Simulation summary

According to PBEsol, ordered Hf0.5Ti0.5O2 in P21212, #18 has a lattice constant a of 4.705 Å, a lattice constant b of 5.080 Å and a lattice constant c of 5.627 Å.